{"compound": "C", "space_group": "Fd-3m", "system": "B on C's site next to Mg on C's site, charge 0, spin 1/2, about Cs symmetry, nucleus: C with 4 C at 1.53 to 1.55 Å, 2.34 Å from the atom with the most spin, mean of 2 alike", "method": "r²SCAN on HSE06 geometries", "remark": "in a test radical the isotropic part was over 25% off the all-electron value", "¹³C Fermi contact term a [MHz]": 29.4, "b(¹³C) (where A∥ = a + 2b) [MHz]": 5.32}